DFT results

Compound & Case & Theory & Remark & Result \\
\hline
solid C16H41N3Si3 (SMILES CC(C)N=C(N(C(C)C)[Si](C)(C)C)N([Si](C)(C)C)[Si](C)(C)C) & molecular crystal, space group P-1, 2 formula units per primitive cell & r2SCAN-D4//rev-vdW-DF2 & the same calculation in rev-vdW-DF2 missed its lab check on differences between like compounds & ΔE_sub (static, no vibrations) 99.0 kJ mol⁻¹; sublimation enthalpy at 298 K, estimated as the static lattice energy magnitude minus 2RT 94.0 kJ mol⁻¹; van der Waals (D4) contribution to the static-lattice sublimation energy 76.5 kJ mol⁻¹ \\
sublimation of SnCl2 & chain structure, space group Pnma, 4 formula units per primitive cell & rev-vdW-DF2 & this method missed its lab check on differences between like compounds; this functional's sublimation energies depend on the pseudopotentials & ΔE_sub (static, no vibrations) 136.9 kJ mol⁻¹; molar enthalpy of sublimation at T = 298 K 132.3 kJ mol⁻¹ \\
solid Al2(tmeda)(Me)6 & molecular crystal, space group P21/c, 2 formula units per primitive cell & rev-vdW-DF2 & this method missed its lab check on differences between like compounds; this functional's sublimation energies depend on the pseudopotentials & ΔE_sub (static, no vibrations) 140.5 kJ mol⁻¹; molar enthalpy of sublimation at T = 298 K 134.8 kJ mol⁻¹; cohesive energy of the crystal relative to unrelaxed molecules 146.7 kJ mol⁻¹; conformational energy change from the in-crystal to the relaxed gas-phase geometry -6.1 kJ mol⁻¹ \\
sublimation 1/2 Ir2(cod)2(OEt)2(s) → IrC10H17O(g) & molecular crystal, space group P2/c, 2 formula units per primitive cell & r2SCAN-D4//rev-vdW-DF2 & the same calculation in rev-vdW-DF2 missed its lab check on differences between like compounds & ΔE_sub (static, no vibrations) 214.2 kJ mol⁻¹; sublimation enthalpy at 298 K, estimated as the static lattice energy magnitude minus 2RT 209.3 kJ mol⁻¹ \\
the sublimation Re2(CO)10(s) → Re2(CO)10(g) & molecular crystal, space group C2/c, 2 formula units per primitive cell & PBE0-D4//rev-vdW-DF2 & the same calculation in rev-vdW-DF2 missed its lab check on differences between like compounds & ΔE_sub (static, no vibrations) 101.9 kJ mol⁻¹; molar enthalpy of sublimation at T = 298 K 97.2 kJ mol⁻¹; van der Waals (D4) contribution to the static-lattice sublimation energy 116.9 kJ mol⁻¹ \\
the sublimation Al2(C7H17N2)2H4(s) → Al2(C7H17N2)2H4(g) (C7H17N2 has SMILES CN(C)CC(C)(C)C[NH-]) & molecular crystal, space group P21/c, 2 formula units per primitive cell, hypothetical packing copied from the Ga analogue & rev-vdW-DF2 & this method missed its lab check on differences between like compounds; this functional's sublimation energies depend on the pseudopotentials & ΔE_sub (static, no vibrations) 106.5 kJ mol⁻¹; sublimation enthalpy at 298 K, estimated as the static lattice energy magnitude minus 2RT 101.5 kJ mol⁻¹; cohesive energy of the crystal relative to unrelaxed molecules 149.9 kJ mol⁻¹; conformational energy change from the in-crystal to the relaxed gas-phase geometry -43.5 kJ mol⁻¹ \\
solid Zn(C14H24N)(C5Me5) (C14H24N has SMILES Cc1c(C)c(C)[c-](CCCN(C)C)c1C) & molecular crystal, space group P21/c, 4 formula units per primitive cell & r2SCAN+rVV10//rev-vdW-DF2 & the same calculation in rev-vdW-DF2 missed its lab check on differences between like compounds & ΔE_sub (static, no vibrations) 148.4 kJ mol⁻¹; sublimation enthalpy at 298 K, estimated as the static lattice energy magnitude minus 2RT 143.4 kJ mol⁻¹ \\
solid C2H8ClNOSi (SMILES C[N+]1(C)O[SiH2-]1Cl) & molecular crystal, space group P-1, 2 formula units per primitive cell & rev-vdW-DF2 & this method missed its lab check on differences between like compounds; the molecule's bonding changes as it leaves the crystal; this functional's sublimation energies depend on the pseudopotentials & ΔE_sub (static, no vibrations) 69.6 kJ mol⁻¹; molar enthalpy of sublimation at T = 298 K 64.0 kJ mol⁻¹; cohesive energy of the crystal relative to unrelaxed molecules 76.9 kJ mol⁻¹; conformational energy change from the in-crystal to the relaxed gas-phase geometry -7.4 kJ mol⁻¹ \\
solid C3H12BN (SMILES [BH3-][N+](C)(C)C) & molecular crystal, space group R3m, 1 formula unit per primitive cell & r2SCAN-D4//rev-vdW-DF2 & the same calculation in rev-vdW-DF2 missed its lab check on differences between like compounds & ΔE_sub (static, no vibrations) 68.2 kJ mol⁻¹; molar enthalpy of sublimation at T = 298 K 62.5 kJ mol⁻¹; van der Waals (D4) contribution to the static-lattice sublimation energy 26.2 kJ mol⁻¹ \\
solid Hf(C14H24N)(C7H7) (C14H24N has SMILES Cc1c(C(C)(C)C)[n-]c(C(C)(C)C)c1C, C7H7 has SMILES C1=CC=C[CH-]C=C1) & molecular crystal, space group P212121, 4 formula units per primitive cell, hypothetical packing copied from the Zr analogue & PBE0-D4//rev-vdW-DF2 & the same calculation in rev-vdW-DF2 missed its lab check on differences between like compounds & ΔE_sub (static, no vibrations) 103.4 kJ mol⁻¹; sublimation enthalpy at 298 K, estimated as the static lattice energy magnitude minus 2RT 98.4 kJ mol⁻¹; van der Waals (D4) contribution to the static-lattice sublimation energy 119.2 kJ mol⁻¹ \\
solid Mo(C11H19N2)O2Cl (C11H19N2 has SMILES CC(C)(C)c1cc(C(C)(C)C)[n-]n1) & molecular crystal, space group Cc, 4 formula units per primitive cell & r2SCAN-D4//rev-vdW-DF2 & the same calculation in rev-vdW-DF2 missed its lab check on differences between like compounds & ΔE_sub (static, no vibrations) 105.7 kJ mol⁻¹; sublimation enthalpy at 298 K, estimated as the static lattice energy magnitude minus 2RT 100.7 kJ mol⁻¹; van der Waals (D4) contribution to the static-lattice sublimation energy 64.0 kJ mol⁻¹ \\
the sublimation 1/2 Ta2(NEt2)4Cl6(s) → TaC8Cl3H20N2(g) & molecular crystal, space group P-1, 2 formula units per primitive cell & r2SCAN-D4//rev-vdW-DF2 & the same calculation in rev-vdW-DF2 missed its lab check on differences between like compounds & ΔE_sub (static, no vibrations) 112.7 kJ mol⁻¹; sublimation enthalpy at 298 K, estimated as the static lattice energy magnitude minus 2RT 107.8 kJ mol⁻¹ \\
solid Sn(C7H5O2)2 (C7H5O2 has SMILES O=c1cccccc1[O-]) & molecular crystal, space group P-1, 2 formula units per primitive cell & PBE0-D4//rev-vdW-DF2 & the same calculation in rev-vdW-DF2 missed its lab check on differences between like compounds & ΔE_sub (static, no vibrations) 143.4 kJ mol⁻¹; sublimation enthalpy at 298 K, estimated as the static lattice energy magnitude minus 2RT 138.4 kJ mol⁻¹; van der Waals (D4) contribution to the static-lattice sublimation energy 142.0 kJ mol⁻¹ \\
solid Hf(C13H21)(Me)3 (C13H21 has SMILES CC(C)(C)c1cc[c-](C(C)(C)C)c1) & molecular crystal, space group P21/c, 4 formula units per primitive cell & r2SCAN-D4//rev-vdW-DF2 & the same calculation in rev-vdW-DF2 missed its lab check on differences between like compounds & ΔE_sub (static, no vibrations) 84.2 kJ mol⁻¹; sublimation enthalpy at 298 K, estimated as the static lattice energy magnitude minus 2RT 79.3 kJ mol⁻¹; van der Waals (D4) contribution to the static-lattice sublimation energy 60.9 kJ mol⁻¹ \\
sublimation 1/2 Ga2(OtBu)6(s) → GaC12H27O3(g) & molecular crystal, space group P-1, 1 formula unit per primitive cell, hypothetical packing copied from the In analogue, an ordered model of a disordered crystal & rev-vdW-DF2 & this method missed its lab check on differences between like compounds; this functional's sublimation energies depend on the pseudopotentials & ΔE_sub (static, no vibrations) 159.6 kJ mol⁻¹; molar enthalpy of sublimation at T = 298 K 154.9 kJ mol⁻¹ \\
solid Ti(C5H4Me)2Cl2 & molecular crystal, space group Pnma, 4 formula units per primitive cell, hypothetical packing copied from the Hf analogue & rev-vdW-DF2 & this method missed its lab check on differences between like compounds; this functional's sublimation energies depend on the pseudopotentials & ΔE_sub (static, no vibrations) 126.0 kJ mol⁻¹; sublimation enthalpy at 298 K, estimated as the static lattice energy magnitude minus 2RT 121.0 kJ mol⁻¹; cohesive energy of the crystal relative to unrelaxed molecules 129.8 kJ mol⁻¹; conformational energy change from the in-crystal to the relaxed gas-phase geometry -3.9 kJ mol⁻¹ \\
sublimation Zn2(C6H19N4Si)2(Et)2(s) → Zn2(C6H19N4Si)2(Et)2(g) (C6H19N4Si has SMILES CN(C)[Si]([NH-])(N(C)C)N(C)C) & molecular crystal, space group P21/c, 2 formula units per primitive cell & PBE0-D4//rev-vdW-DF2 & the same calculation in rev-vdW-DF2 missed its lab check on differences between like compounds & ΔE_sub (static, no vibrations) 136.5 kJ mol⁻¹; sublimation enthalpy at 298 K, estimated as the static lattice energy magnitude minus 2RT 131.6 kJ mol⁻¹; van der Waals (D4) contribution to the static-lattice sublimation energy 152.7 kJ mol⁻¹ \\
sublimation Ga2(C2H7N2)2H4(s) → Ga2(C2H7N2)2H4(g) (C2H7N2 has SMILES CN(C)[NH-]) & molecular crystal, space group Cc, 2 formula units per primitive cell & r2SCAN+rVV10//rev-vdW-DF2 & the same calculation in rev-vdW-DF2 missed its lab check on differences between like compounds & ΔE_sub (static, no vibrations) 103.9 kJ mol⁻¹; molar enthalpy of sublimation at T = 298 K 98.4 kJ mol⁻¹ \\
sublimation 1/2 In2(C7H8NO)2(Me)4(s) → InC9H14NO(g) (C7H8NO has SMILES CC([O-])c1ccccn1) & molecular crystal, space group P2/c, 2 formula units per primitive cell, hypothetical packing copied from the Ga analogue & r2SCAN-D4//rev-vdW-DF2 & the same calculation in rev-vdW-DF2 missed its lab check on differences between like compounds & ΔE_sub (static, no vibrations) 147.6 kJ mol⁻¹; sublimation enthalpy at 298 K, estimated as the static lattice energy magnitude minus 2RT 142.6 kJ mol⁻¹ \\
solid Al(NMe3)2Cl3 & molecular crystal, space group Pnma, 4 formula units per primitive cell & rev-vdW-DF2 & this method missed its lab check on differences between like compounds; this functional's sublimation energies depend on the pseudopotentials & ΔE_sub (static, no vibrations) 102.5 kJ mol⁻¹; sublimation enthalpy at 298 K, estimated as the static lattice energy magnitude minus 2RT 97.6 kJ mol⁻¹; cohesive energy of the crystal relative to unrelaxed molecules 104.1 kJ mol⁻¹; conformational energy change from the in-crystal to the relaxed gas-phase geometry -1.5 kJ mol⁻¹ \\
solid Hf(C5Me5)(BH4)3 & molecular crystal, space group P-1, 2 formula units per primitive cell, hypothetical packing copied from the Zr analogue & r2SCAN+rVV10//rev-vdW-DF2 & the same calculation in rev-vdW-DF2 missed its lab check on differences between like compounds & ΔE_sub (static, no vibrations) 102.8 kJ mol⁻¹; sublimation enthalpy at 298 K, estimated as the static lattice energy magnitude minus 2RT 97.8 kJ mol⁻¹ \\
solid Rh2(C14H18)(CO)4 (C14H18 has SMILES CC1=C(C)C2=C(C)C(C)=C(C)C2=C1C) & molecular crystal, space group P21/c, 4 formula units per primitive cell & r2SCAN-D4//rev-vdW-DF2 & the same calculation in rev-vdW-DF2 missed its lab check on differences between like compounds & ΔE_sub (static, no vibrations) 117.6 kJ mol⁻¹; sublimation enthalpy at 298 K, estimated as the static lattice energy magnitude minus 2RT 112.7 kJ mol⁻¹; van der Waals (D4) contribution to the static-lattice sublimation energy 75.2 kJ mol⁻¹ \\
solid Al(C11H13N2O)(Me)2 (C11H13N2O has SMILES CC([O-])=CC(C)=NCc1ccccn1) & molecular crystal, space group Pnma, 4 formula units per primitive cell & r2SCAN-D4//rev-vdW-DF2 & the same calculation in rev-vdW-DF2 missed its lab check on differences between like compounds & ΔE_sub (static, no vibrations) 113.4 kJ mol⁻¹; sublimation enthalpy at 298 K, estimated as the static lattice energy magnitude minus 2RT 108.4 kJ mol⁻¹; van der Waals (D4) contribution to the static-lattice sublimation energy 68.2 kJ mol⁻¹ \\
the sublimation 2 InBr3(s) → In2Br6(g) & layered structure, space group C2/m, 2 formula units per primitive cell & rev-vdW-DF2 & this method missed its lab check on differences between like compounds; the volume may be wrong, to judge by measurements; this functional's sublimation energies depend on the pseudopotentials & ΔE_sub (static, no vibrations) 174.1 kJ mol⁻¹; molar enthalpy of sublimation at T = 298 K 169.3 kJ mol⁻¹ \\
sublimation 1/2 Ga2(NEt2)2(tBu)2Cl2(s) → GaC8ClH19N(g) & molecular crystal, space group P-1, 1 formula unit per primitive cell & PBE0-D4//rev-vdW-DF2 & the same calculation in rev-vdW-DF2 missed its lab check on differences between like compounds & ΔE_sub (static, no vibrations) 167.3 kJ mol⁻¹; molar enthalpy of sublimation at T = 298 K 161.6 kJ mol⁻¹ \\
solid Ir(C8H8)(C5H5) (C8H8 has SMILES C1=CC=CC=CC=C1) & molecular crystal, space group P21/c, 4 formula units per primitive cell, hypothetical packing copied from the Co analogue & PBE0-D4//rev-vdW-DF2 & the same calculation in rev-vdW-DF2 missed its lab check on differences between like compounds & ΔE_sub (static, no vibrations) 98.3 kJ mol⁻¹; sublimation enthalpy at 298 K, estimated as the static lattice energy magnitude minus 2RT 93.4 kJ mol⁻¹; van der Waals (D4) contribution to the static-lattice sublimation energy 102.5 kJ mol⁻¹ \\
solid Sn(C9H18NO)(hmds) (C9H18NO has SMILES CC(C)(C)N=C([O-])C(C)(C)C) & molecular crystal, space group P21/c, 4 formula units per primitive cell & PBE0-D4//rev-vdW-DF2 & the same calculation in rev-vdW-DF2 missed its lab check on differences between like compounds & ΔE_sub (static, no vibrations) 107.2 kJ mol⁻¹; sublimation enthalpy at 298 K, estimated as the static lattice energy magnitude minus 2RT 102.3 kJ mol⁻¹; van der Waals (D4) contribution to the static-lattice sublimation energy 125.6 kJ mol⁻¹ \\
sublimation 1/2 Y2(C5H4Me)4(OiPr)2(s) → YC15H21O(g) & molecular crystal, space group P21/c, 2 formula units per primitive cell & PBE0-D4//rev-vdW-DF2 & the same calculation in rev-vdW-DF2 missed its lab check on differences between like compounds & ΔE_sub (static, no vibrations) 184.6 kJ mol⁻¹; sublimation enthalpy at 298 K, estimated as the static lattice energy magnitude minus 2RT 179.7 kJ mol⁻¹ \\
solid W(C5Me5)(CF3)(CO)3 (CF3 has SMILES F[C-](F)F) & molecular crystal, space group Pna21, 4 formula units per primitive cell & PBE0-D4//rev-vdW-DF2 & the same calculation in rev-vdW-DF2 missed its lab check on differences between like compounds & ΔE_sub (static, no vibrations) 100.4 kJ mol⁻¹; sublimation enthalpy at 298 K, estimated as the static lattice energy magnitude minus 2RT 95.5 kJ mol⁻¹; van der Waals (D4) contribution to the static-lattice sublimation energy 94.3 kJ mol⁻¹ \\
solid C6H20N4Si (SMILES CN(C)N[Si](C)(C)NN(C)C) & molecular crystal, space group P-1, 2 formula units per primitive cell & rev-vdW-DF2 & this method missed its lab check on differences between like compounds; this functional's sublimation energies depend on the pseudopotentials & ΔE_sub (static, no vibrations) 93.7 kJ mol⁻¹; molar enthalpy of sublimation at T = 298 K 87.0 kJ mol⁻¹; cohesive energy of the crystal relative to unrelaxed molecules 100.4 kJ mol⁻¹; conformational energy change from the in-crystal to the relaxed gas-phase geometry -6.7 kJ mol⁻¹ \\
solid Mo(iPr-guan)(C3H7N)Cl3 (C3H7N has SMILES CC(C)[N-2]) & molecular crystal, space group P-1, 2 formula units per primitive cell, hypothetical packing copied from the W analogue, an ordered model of a disordered crystal & r2SCAN+rVV10//rev-vdW-DF2 & the same calculation in rev-vdW-DF2 missed its lab check on differences between like compounds & ΔE_sub (static, no vibrations) 150.1 kJ mol⁻¹; sublimation enthalpy at 298 K, estimated as the static lattice energy magnitude minus 2RT 145.2 kJ mol⁻¹ \\
solid Ni(C4H7N2O2)2 (C4H7N2O2 has SMILES CC(=N[O-])C(C)=NO) & molecular crystal, space group C2/c & rev-vdW-DF2 & this method missed its lab check on differences between like compounds; the crystal has an imaginary mode; this functional's sublimation energies depend on the pseudopotentials & ΔE_sub (static, no vibrations) 151.8 kJ mol⁻¹; molar enthalpy of sublimation at T = 298 K 145.8 kJ mol⁻¹; cohesive energy of the crystal relative to unrelaxed molecules 153.6 kJ mol⁻¹; conformational energy change from the in-crystal to the relaxed gas-phase geometry -1.7 kJ mol⁻¹ \\